Computed values

[r²SCAN ΔSCF on r²SCAN+rVV10 geometries] fluorinated (-111) facet of m-HfO2 (θ_F = 18.3 nm⁻²), surface Hf atom (bonded to 3 F and 4 O; 2.7 Å below the surface's top heavy atom; one of 3 alike) (remark: its lab check passed, but had no case like this; the surface is metastable, as it has a lower form; less sure for a transition metal in a compound): E_B(Hf 4f7/2) − E_B(substrate Hf 4f7/2) = 0.79 eV, initial-state contribution to the Hf 4f7/2 core-level shift relative to the substrate peak = 0.58 eV, final-state component of the Hf 4f7/2 CLS (referenced to the substrate line) = 0.21 eV